First-principles data

compound  space group  functional  mixing energy relative to RbCl and RbI in the Fm-3m structure [meV/atom]
Rb2ICl  P4/mmm  PBE+D3  40.70